Calculated properties

Q: What does r2SCAN meta-GGA give for Ga2Ni2RuCuTa2 in C222, no. 21 (lattice parameters set to V2CuRuNi2Ga2 values) (remark: without LO-TO splitting)?
A: The highest zone-center phonon frequency is 304 cm-1.

Q: What does PET-OMat-S (machine-learned potential) give for TaHf3C4 in Pmmm, no. 47 (remark: without LO-TO splitting)?
A: The highest zone-center phonon frequency is 670 cm-1.

Task: estimate the r2SCAN meta-GGA result for Zn2Cd2BeS5 in Imm2, no. 44 (remark: without LO-TO splitting).
Answer: highest zone-center phonon frequency 537 cm-1

Q: What does GGA-PBEsol give for Sc2Ga3N5 in Imm2 (remark: without LO-TO splitting)?
A: The highest zone-center phonon frequency is 670 cm-1.

Task: estimate the HSE06 hybrid DFT result for L10 NiFe in P4/mmm (+3.6% shear strain between [001] and [100]) (remark: without LO-TO splitting).
Answer: highest zone-center phonon frequency 263 cm-1

Task: estimate the HSE06 hybrid DFT result for GaIn3As3Sb in Pmm2, no. 25 (remark: without LO-TO splitting).
Answer: highest zone-center phonon frequency 241 cm-1

Task: estimate the r2SCAN meta-GGA result for Cd5OTe4 in I-4m2 (remark: without LO-TO splitting).
Answer: highest zone-center phonon frequency 282 cm-1

Q: What does HSE06 hybrid DFT give for MgBiO3 in R-3 (-2% biaxial strain in the (10-10) plane) (remark: without LO-TO splitting)?
A: The highest zone-center phonon frequency is 652 cm-1.

Q: What does GGA-PBEsol give for InTa3 in P4/mmm, no. 123 (remark: without LO-TO splitting)?
A: The highest zone-center phonon frequency is 184 cm-1.

Q: What does GGA-PBEsol give for Au2AgPS4 in I-42m, no. 121 (remark: without LO-TO splitting)?
A: The highest zone-center phonon frequency is 437 cm-1.

Q: What does r2SCAN meta-GGA give for BaAu2HfSe3S in P1 (on the lattice of BaAg2HfSe3S) (remark: without LO-TO splitting)?
A: The highest zone-center phonon frequency is 347 cm-1.

Q: What does BLYP+D3(BJ) give for NbCsNa2O4 in I-42m, no. 121 ((001) plane strained biaxially by -3%) (remark: without LO-TO splitting)?
A: The highest zone-center phonon frequency is 799 cm-1.